Computed values

Cd2OS [#8] by vdW-DF3-opt1 -> calculated E_LUMO − E_HOMO 0.000 eV
MgLa2VO6 [#148], neutral antisite Mg on the La sublattice, 30-atom host supercell by HSE06 -> calculated E_LUMO − E_HOMO 1.988 eV, net spin magnetisation per cell 2 Bohr magnetons, largest atomic spin magnetic moment 0.944 Bohr magnetons
CaCo2P2 [#154], substitutional As on the P site, 16.7% As doping by HLE17 -> calculated E_LUMO − E_HOMO 0.000 eV
In3Al5N8 [#8], substitutional Mg on the Al site (site 4 of 5), on 1 of 10 sublattice sites by RS-DDH -> calculated E_LUMO − E_HOMO 0.000 eV, largest atomic spin magnetic moment 0.168 Bohr magnetons
Rb4Au2SbBi [Amm2], neutral Au-on-Sb antisite, 32-atom cell by PBEsol -> calculated E_LUMO − E_HOMO 0.000 eV
In4Ga3Sb7 [#146] by BEEF-vdW -> calculated E_LUMO − E_HOMO 0.000 eV
MgMnIn4S8 [#160], substitutional Sb on the S site (next to 3 In and 1 Mg), on 1 of 16 sublattice sites by SCAN+rVV10 (remark: not the ground state; doubtful: the moment doesn't fit the electron count, so bands are partly filled on this k-mesh) -> calculated E_LUMO − E_HOMO 0.000 eV
LaPS [#62], substitutional Si on the P site, 12.5% Si doping by r²SCAN (remark: doubtful: the moment doesn't fit the electron count, so bands are partly filled on this k-mesh) -> calculated E_LUMO − E_HOMO 0.000 eV
RuAl2 [I4/mmm], Na substituting for Ru, 1 in 9 by r²SCAN -> calculated E_LUMO − E_HOMO 0.000 eV
K2PdO2 [Cmc21], neutral Li interstitial, 30-atom cell by HSE06 -> calculated E_LUMO − E_HOMO 1.654 eV, net spin magnetisation per cell 1 Bohr magnetons, largest atomic spin magnetic moment 0.716 Bohr magnetons
RbAuTe [P63/mmc] by BEEF-vdW -> calculated E_LUMO − E_HOMO 0.000 eV
Ba3CaRu2O9 [#194], substitutional Te on the Ru site, on 1 of 4 sublattice sites by r2SCAN+rVV10 (remark: not the ground state) -> calculated E_LUMO − E_HOMO 0.330 eV
tetragonal strontium hafnate, substitutional C on the O site (6-fold site), on 1 of 18 sublattice sites by HSE12 -> calculated E_LUMO − E_HOMO 2.290 eV, net spin magnetisation per cell 2 Bohr magnetons, largest atomic spin magnetic moment 1.159 Bohr magnetons
InAlPSb [#160] by HSE06 -> calculated E_LUMO − E_HOMO 0.166 eV
MgAgP [#216], neutral vacancy on the Mg sublattice, 24-atom host supercell by WC -> calculated E_LUMO − E_HOMO 0.000 eV
CuMoO4-III [P-1] by BEEF-vdW (remark: not the ground state) -> calculated E_LUMO − E_HOMO 0.060 eV
Ag3CuF8 [R-3m] by MS-B86bl (remark: doubtful: the k-points may have missed a band edge, or a crossing of bands) -> calculated E_LUMO − E_HOMO 0.219 eV
Ga5AlNP5 [Pm], neutral P vacancy (site 5 of 5), 24-atom cell by PBEsol -> calculated E_LUMO − E_HOMO 0.000 eV
W4STe7 [#156], substitutional I on the Te site (site 1 of 7), on 1 of 28 sublattice sites by vdW-DF2 -> calculated E_LUMO − E_HOMO 0.000 eV
Sn2GeSi2 [#1], neutral vacancy on the Si sublattice (site 3 of 4), 30-atom host supercell by HSE06 -> calculated E_LUMO − E_HOMO 0.000 eV
scheelite lanthanum niobate, substitutional Ru on the Nb site, on 1 of 8 sublattice sites by DD-RSH-CAM -> calculated E_LUMO − E_HOMO 3.506 eV, net spin magnetisation per cell 1 Bohr magnetons, largest atomic spin magnetic moment 0.601 Bohr magnetons
Ga6NPAs4 [#8] by HSE06 -> calculated E_LUMO − E_HOMO 0.106 eV
rhombohedral BiAlO3, substitutional Ta on the Al site, on 1 of 8 sublattice sites by TASK (remark: doubtful: the k-points may have missed a band edge, or a crossing of bands) -> calculated E_LUMO − E_HOMO 1.212 eV
β-KP2BiSe6, neutral antisite Bi on the Se sublattice (site 5 of 6), 40-atom host supercell by r²SCAN -> calculated E_LUMO − E_HOMO 0.732 eV
Hg3PI3 [Pm], Tl substituting for Hg (2-fold site), 1 in 12 by HSE06 -> calculated E_LUMO − E_HOMO 0.693 eV, net spin magnetisation per cell 1 Bohr magnetons, largest atomic spin magnetic moment 0.228 Bohr magnetons
In4Ga3As4Sb3 [Cm], neutral Sb vacancy (site 2 of 3), 42-atom cell by HSE06 -> calculated E_LUMO − E_HOMO 0.000 eV
stannite Cu2HgGeTe4 [#121], substitutional Zn on the Hg site, on 1 of 4 sublattice sites by rev-vdW-DF2 -> calculated E_LUMO − E_HOMO 0.000 eV
Ge2Si9C [#8], neutral vacancy on the Si sublattice (site 2 of 5), 48-atom host supercell by HSE06 -> calculated E_LUMO − E_HOMO 0.000 eV
Cu2HgSnTe4 [#121], substitutional As on the Hg site, on 1 of 4 sublattice sites by HSE06 -> calculated E_LUMO − E_HOMO 0.000 eV
Hg3ZnSeTe3 [#160], substitutional Sb on the Te site (next to 4 Hg), on 1 of 12 sublattice sites by revPBE0 -> calculated E_LUMO − E_HOMO 0.000 eV
β-InSe [P63/mmc], Nb substituting for Se, 1 in 16 by rVV10 -> calculated E_LUMO − E_HOMO 0.015 eV
In5AlP4Sb2 [#156], substitutional Sn on the Sb site (site 1 of 2), on 1 of 6 sublattice sites by PBEsol -> calculated E_LUMO − E_HOMO 0.000 eV